At the rev-vdW-DF2//r²SCAN+rVV10 level, HfCl4 adsorbed on a full inhibitor layer of acetic acid (bound by AcOH + OH* → C2H3O2* + H2O; 3.9 per nm²) on a-Ta$_{2}$O$_{5}$ (4.7 OH/nm²) (1.27 nm² supercell) (remark: not checked against measurements; one patch of a glass that a learned potential made; the slab has a lower form) shows a molecular ΔE$_{ads}$ (negative for binding) of -1.53 eV.
At the PBEsol on r²SCAN geometries level, a single Ru impurity in organosilicate low-k glass (SiCOH) with one methyl group for each three Si (midgap Fermi level) (remark: not checked against measurements; the glass is a bond-switching model; this method may prefer other sites) shows a thermodynamically stable charge state of 0.00 e.
At the optB88-vdW//rev-vdW-DF2 level, the reaction cyclo[C(CHC)CHCHCHCHCH]* + O* → cyclo[C(CHC)CHCCHCHCH]* + OH* on Ru(10-11) (remark: not checked against measurements) shows a Δ$_{r}$E for separately adsorbed species of 0.91 eV.
According to r²SCAN+rVV10, a surface Hf atom (bonded to 5 O, and to Cl of the adsorbate; 0.9 Å below the adsorbate-free surface's top heavy atom; one of 2 alike) beside the adsorbed product of the step HfCl3* → HfCl2* + Cl* (earlier: HfCl4 dissociates at its bond to Cl) on clean (-111) face of HfO$_{2}$ in the monoclinic phase (adsorbate coverage of 0.76 per nm²) (remark: the product may have lower forms) has a Hf-O bond length (min) of 2.04 Å, a Hf-O bond length (max) of 2.25 Å and a Hf–Cl bond length to the adsorbate of 2.38 Å.
According to PBEsol, bcc-Mo(110)/Ti$_{3}$SiN$_{4}$/bcc-Mo(110) with a roughly 10 Å melt-quenched Ti$_{3}$SiN$_{4}$ layer (small samples, N = 3, lowest-energy one taken, film stack named from the bottom layer upward, close-packed directions parallel) (remark: the same calculation in r2SCAN missed its lab check; a learned potential made the glass) has a lowest unrelaxed work of separation among the cuts of 4.25 J m-2, a relaxed W$_{sep}$ at the weakest rigid cut of 2.97 J m-2, a rigid W$_{sep}$ between the lower Mo and the Ti$_{3}$SiN$_{4}$ of 6.70 J m-2 and a rigid-cut work of separation, Ti$_{3}$SiN$_{4}$/upper Mo of 5.72 J m-2.
According to ωB97M(2)//PBE0-D3(BJ), the gas-phase reaction HfCp2(OtBu)2 → HfCp2(OH)(OtBu) + Me2C=CH2 (remark: not checked against measurements) has a ΔH^‡(298 K), single step of 250.2 kJ/mol.
According to RPBE, the C$_{\mathrm{i}}$ defect in cubic Fe (Im-3m) (FM order, CH$_{4}$/H$_{2}$ atmosphere with 1 bar of each gas, with compound formation suppressed) (remark: this method missed its lab check on heats of solution; beyond the dilute limit, so only a formal value) has a log10 of the carbon solubility (atoms per host atom) at 800 °C of -1.5.
According to LAK on r²SCAN geometries, a Zn atom (bonded to 5 O; 3.77 Å from the defect) at interstitial H (charge -1; as a hydroxyl; nearest metals In at 2.5 Å, In at 2.7 Å, Ga at 2.8 Å, In at 2.8 Å and In at 2.9 Å) in amorphous In-Ga-Zn oxide (In:Ga:Zn = 2:2:1) (remark: such values missed their lab check; a learned potential made the glass; metals trap two of the electrons, and in HSE06 such forms are almost never as stable as charge +1) has a nuclear quadrupole coupling constant C_Q of ⁶⁷Zn of -30.0 MHz.
At the r²SCAN+rVV10//PBE0-D3(BJ) level, the gas-phase reaction Nb2Cl10 → 2 NbCl5 (remark: not checked against measurements) shows a Δ$_{diss}$H(298 K) of 50.8 kJ/mol.
According to HSE06 (relaxed in HSE06), O-vacancy defect in an a-In-Zn-O film composition of In:Zn = 1:5 (atomic) (remark: a learned potential made the glass; not checked against measurements; the RPA puts such levels lower in energy; some of its traps are shallow in r2SCAN, and may ionise in a larger cell) has a standard deviation over samples of the +2/0 occupancy level, each charge at its most stable site of 0.20 eV.
According to ωB97M-V//ωB97X-D3(BJ), the gas-phase dissociative electron attachment e⁻ + WO2Me2 → WO2Me + CH3⁻ (remark: not checked against measurements) has a thermochemical reaction threshold ΔE(0 K) of 3.50 eV.
According to RPBE, an isolated N atom on pristine W$_{2}$N(001) (tetragonal, prototype β-Mo$_{2}$N) (remark: not checked against measurements; the adatom is metastable, as it's lower once it enters or rearranges the surface; the surface is metastable, as it has a lower form) has an adatom adsorption energy E$_{ads}$ (gas-phase atom as zero, negative if bound) of -5.548 eV.
According to r²SCAN+rVV10, calcium-doped ZrO$_{2}$ in the polar Pca2_1 phase, Ca on 3.12% of cation sites with compensating V_O on 1.56% of O sites ((001) film, +1% biaxial strain, Zr$_{31}$CaO$_{63}$ SQS cell, single domain, axis 1 = long axis, axis 3 ∥ P (fluorite reference)) (remark: not checked against measurements) has a C44 of 80 GPa, a C55 of 73 GPa and a C66 of 104 GPa.
At the rev-vdW-DF2 level, an atomic I adlayer on Mo/N-terminated β-Mo$_{2}$N(001) (surface cell area 1.08 nm²) shows a work function at an adsorbate density of 6.5 nm⁻² of 4.62 eV and a Δq$_{Bader}$ per adsorbate (mean, negative for electron gain) at 6.5 nm⁻² of -0.35 e.
According to r²SCAN on r²SCAN+rVV10 geometries, a surface Mo atom (bonded to 10 Mo, and to Al of the adsorbate; level with the adsorbate-free surface's top heavy atom; one of 3 alike) beside reacted AlHMe2 (split into CH3Al (on Mo), H (on Mo) and CH3 (on Mo)) on bare Mo(110) (coverage 0.89 per nm²) (remark: other products may be lower) has a Bader charge on Mo in the ground state of -0.33 e, a final-state Bader charge of Mo, including the core-hole charge of -0.79 e and a max–min spread in initial-state Mo 3d5/2 chemical shifts among like atoms of 0.26 eV.
At the a collision-limit estimate on ωB97M-V//PBE0-D3(BJ) level, the gas-phase reaction BCl2(SH) → BCl2 + SH (remark: not checked against measurements) shows a common logarithm of an upper bound on the high-pressure-limit rate constant in s⁻¹ at 200 °C of -31.1, a common logarithm of an upper bound on the high-pressure-limit rate constant in s⁻¹ at 300 °C of -22.6 and a common logarithm of an upper bound on the high-pressure-limit rate constant in s⁻¹ at 400 °C of -16.6.
According to HISS, the Br$_{\mathrm{O}}$ defect in low quartz (SiO$_{2}$) (μ$_{tot}$(q = 0) = 1 μB, μ$_{tot}$(q = -1) = 0 μB) (remark: such values missed their lab check) has an emission FWHM at 0 K for hole capture in charge state -1 of 0.68 eV.
According to LDA, layered hexagonal (held flat) GaN with Zn on 4.17% of the cation sites and O on 4.17% of the anion sites (stress-free, one quasi-random Ga46Zn2N46O2 cell) (remark: not checked against measurements) has a relative energy with respect to the wurtzite phase of 460.1 meV per formula unit.
At the r²SCAN level, a free-standing 1.09 nm diameter [110] nanowire of Nb (Im-3m) (24 atoms per repeat) shows a bond deficit of the ideal cut normalised to the bulk bond count (r$_{cut}$ = 3.45 Å) of 27 % and a fraction of undercoordinated atoms in the ideal bulk-cut structure of 75 %.
At the HSE06-D3(BJ)//r²SCAN+rVV10 with a ωB97M-V cluster correction level, the etch step (*Ge)2SiCl2 + Cl(g) → (*Ge)SiCl3 + *Ge• (Cl• breaking the Si-Ge back bond, from the Si side; once the site has reacted with 1 Cl2; Ge in place of two of the site's Si neighbours) on Si(100)-(2×1), with one Cl on each dimer atom (1.18 nm² cell) (remark: r2SCAN+rVV10 missed its lab check on barriers; includes the strain of a crowded layer; semilocal DFT tends to lower or remove radicals' barriers; the path was followed in a higher electronic state; the saddle may be that of another motion; without the halogen atom's spin-orbit coupling) shows a transition-state energy relative to the separated reactants of -0.19 eV.
According to harmonic transition-state theory on optB88-vdW//rev-vdW-DF2, AlHCl(ads) → AlH(ads) + Cl(ads) on the Cu(111) surface (remark: the same calculation in rev-vdW-DF2 missed its lab check on barriers) has a log10 of the forward rate constant in s⁻¹ at 200 °C of 7.8, a log10 of the forward rate constant in s⁻¹ at 300 °C of 8.6, a log10 of the forward rate constant in s⁻¹ at 400 °C of 9.2 and a log10(k$_{rev}$/s⁻¹) at 300 °C, per site at unit coverages of 12.1.
According to scalar-relativistic r²SCAN, an isolated neutral Ne–Br atom pair (lowest-energy electronic state found) has a HOMO level at 0.15 Å separation of -4.53 eV, a HOMO level at 0.2 Å separation of -4.45 eV, a HOMO level at 0.25 Å separation of -3.68 eV, a HOMO level at 0.3 Å separation of -3.57 eV, a HOMO level at 0.35 Å separation of -3.56 eV and a HOMO level at 0.4 Å separation of -3.84 eV.
At the PBEsol level, the asymmetric 30° grain boundary (-1 -5 7)/(1 -7 5) in C54 TiSi2 (with a the shortest axis and c the longest) (remark: not checked against measurements) shows a grain-boundary energy γ$_{GB}$ of 1.52 J m-2.
At the HISS level, oxygen vacancy in amorphous In–Ga–Zn–O (In:Ga:Zn = 2:1:3) (simulation cell of 162 atoms, sample ID 7) (remark: a learned potential made the glass; not checked against measurements) shows a percolation barrier for migration, referenced to the deepest site, charge +2 of 1.91 eV.